Within r²SCAN+rVV10, tetragonal IrBaLi (space group P4/nmm) is found to have a net moment of 0.0 μB/atom.